Computed values

formula & space group & method & net magnetic moment [μB per atom] \\
\hline
Cd2Sn2SbP3 & C2 & r2SCAN+rVV10 & 0.00 \\
lanthanum nickel telluride La4NiTe4 & P-43m & DFT-r2SCAN & 0.00 \\
Fe-Ni compound Fe4Ni3 & P-1 & DFT-r2SCAN & 1.91 \\
PbCdF6 & R-3 & DFT-r2SCAN & 0.00 \\
titanium beryllium silicide Ti3Be7Si2 & Cm & DFT-r2SCAN & 0.00 \\
MgHBr & R-3m & r2SCAN+rVV10 & 0.00 \\
SbSe & Pbcm & r2SCAN+rVV10 & 0.00 \\
titanium manganese iron silicide TiMnFeSi & F-43m & DFT-r2SCAN & 0.25 \\
(NO)(B2F7) & P21 & r2SCAN+rVV10 & 0.00 \\
CsSbH & C2/m & r2SCAN+rVV10 & 0.00 \\
Ge2Te3 & R-3m & rev-vdW-DF2 & 0.00 \\
NH4AlGeO4 & Pna2_1 & DFT-r2SCAN & 0.00 \\
potassium indium selenide KIn3Se4 & I422 & r2SCAN+rVV10 & 0.00 \\
SnBrF & Pnma & DFT-r2SCAN & 0.00 \\
elemental silver (Ag) & Pnnm & DFT-PBEsol & 0.00 \\
Y3CO & Fddd & DFT-r2SCAN & 0.00 \\
K2SeS4 & Pnma & DFT-r2SCAN & 0.00 \\
ZnGaSiAs3 & Cm & DFT-r2SCAN & 0.00 \\
Hg2SbAs2P & P2_1 & DFT-r2SCAN & 0.00 \\
CdZnTeBr2 & Imm2 & DFT-r2SCAN & 0.00 \\
mercury aluminum telluride Hg5Al2Te8 & I-4m2 & DFT-r2SCAN & 0.00 \\
lead metatantalate (PbTa2O6) & Pnma & DFT-r2SCAN & 0.00 \\
RhSbAs & P2_1/c & DFT-r2SCAN & 0.00 \\
Sr-Hg-Zn compound SrHgZn4 & P-6m2 & DFT-r2SCAN & 0.00 \\
ZrNb3Zn & P4mm & DFT-PBEsol & 0.00 \\
Ca-In-Pb compound CaIn5Pb2 & P4/mmm & DFT-PBEsol & 0.00 \\
ZrTiO4 & Pc & r2SCAN+rVV10 & 0.00 \\
Sc2HfB6 & R-3m & DFT-r2SCAN & 0.00 \\
LaZnSiH & P3m1 & DFT-HSE06 & 0.00 \\
Be2Al3BS8 & P-4 & DFT-r2SCAN & 0.00 \\
rubidium copper selenide Rb3Cu5Se5 & P4/nmm & r2SCAN+rVV10 & 0.00 \\
Y7ZrW4N16 & Pm & DFT-r2SCAN & 0.00 \\